{"compound": "Cd1 S7 Zn6", "space_group": "R3m", "system": "+5.4% shear deformation between [11-20] and [0001]", "method": "DFT (PBEsol)", "lowest zone-centre optic mode frequency (negative when imaginary) [cm-1]": 30.14}
{"compound": "zirconium(IV) chloride (ZrCl4)", "space_group": "I-42m", "method": "SevenNet-l3i5+D3(BJ) (machine-learned potential)", "lowest zone-centre optic mode frequency (negative when imaginary) [cm-1]": 59.83}
{"compound": "F1 I1 K1", "space_group": "I4/mmm", "method": "DFT (PBEsol)", "lowest zone-centre optic mode frequency (negative when imaginary) [cm-1]": 46.40}
{"compound": "Cu3Au-type MnNi3", "method": "DFT (PBEsol)", "lowest zone-centre optic mode frequency (negative when imaginary) [cm-1]": 223.2}
{"compound": "MgZnPb2Br8", "space_group": "C2/m", "system": "-4.5% uniaxial strain along [010], other dimensions held", "method": "PET-MAD-S 1.6+D3(BJ) (machine-learned potential)", "lowest zone-centre optic mode frequency (negative when imaginary) [cm-1]": 29.76}
{"compound": "Hf1 Ni6 Sc3 Zr2", "space_group": "C2/m", "system": "biaxially strained by +2% in the (001) plane", "method": "DFT (r2SCAN)", "lowest zone-centre optic mode frequency (negative when imaginary) [cm-1]": -43.16}
{"compound": "F6 Mg1 Pd1", "space_group": "R-3", "system": "cell parameters taken from PdZnF6", "method": "DFT (PBEsol)", "lowest zone-centre optic mode frequency (negative when imaginary) [cm-1]": 130.8}
{"compound": "Ge1 Hf1 Pd1", "space_group": "F-43m", "system": "cell parameters taken from TiPdGe", "method": "DFT (PBEsol)", "lowest zone-centre optic mode frequency (negative when imaginary) [cm-1]": 202.0}